formula; symmetry; system; functional; remark; result; measured
orthorhombic LiNa2S3; Amm2, #38; (001)-plane biaxial strain: +2%; DFT (PBEsol); -; "lattice constant a 5.260 Å; lattice constant b 12.99 Å; lattice constant c 7.241 Å; density 2.002 g/cm³; mean distance to the nearest neighbour 2.458 Å; shortest distance from S to its first shell of neighbours 2.138 Å"; -
LiInSe2; P3m1; -; DFT (LDA); -; formation energy -0.8 eV per atom; -
W; Im-3m; -; DFT (PBE); -; bulk modulus 307 GPa; bulk modulus = 311 GPa (293 K)
quartz (SiO2); P3221, #154; -; rev-vdW-DF2; -; energy relative to the P3121 structure 0.00 meV/atom; -
hexagonal AgLa3; P63/mmc, #194; -; DFT (PBEsol); -; formation energy 0.0 eV per atom; -
SnPbNF; -; two-dimensional (2D) nanosheet, isotropic in-plane strain of +2.4%; WC; doubtful: it relaxed to a cell whose proportions differ from the given one's by over 8%; work function 4.8 eV; -
monoclinic Mo5W2; C2/m, #12; -0.5% strain applied along the [001] axis; DFT (PBEsol); -; volume 15 Å³ per atom; -
rhombohedral NbTaLi2O6; R-3, #148; pressurized to 8 GPa; SevenNet-0 (machine-learned potential); -; volume 10 Å³ per atom; -
monoclinic NiAg2GeO4; Pc, #7; -; DFT (r2SCAN); -; largest spin moment on one atom 1.670 μB; -
orthorhombic InSc2N3; Immm, #71; -; DFT (PBE); -; "lattice constant a 3.253 Å; lattice constant b 4.588 Å; lattice constant c 9.687 Å; density 5.667 g/cm³; mean distance to the nearest neighbour 2.248 Å"; -
orthorhombic GaIn2AsSb2; Imm2, #44; (010)-plane biaxial strain: +1.2%; PET-OMat-S (machine-learned potential); -; "energy relative to the unstrained cell 2.350 meV/atom; mean in-plane stress, positive in tension 0.982 GPa"; -
cubic Ni3Nb; Pm-3m, #221; -; DFT (PBE); -; "density of states within about 0.2 eV of the Fermi level 1.649 states/eV per atom; mean Fermi velocity 1.537 10⁵ m/s; spin polarisation near the Fermi level 36.51 %; shear modulus (Hill average) 32.74 GPa; Young's modulus (Hill average) 93.17 GPa; elastic constant C11 252.7 GPa"; -
monoclinic HfLi4CO6; C2, #5; pressurized to 16 GPa; PET-OMat-S (machine-learned potential); -; volume 9 Å³ per atom; -
cubic Ga6Co7Er4; Im-3m, #229; -; DFT (PBE); -; formation energy -0.4 eV per atom; -
LiAg7; Fm-3m; -; DFT (LDA); -; "Poisson's ratio (Hill average) 0.350; longitudinal speed of sound in a polycrystal 4.150 km/s; transverse speed of sound in a polycrystal 1.991 km/s; elastic Debye temperature 266.0 K"; -
AlNb2C MAX phase; -; pressurized to 12 GPa; DFT (LDA); without LO-TO splitting; highest zone-center phonon 706 cm⁻¹; -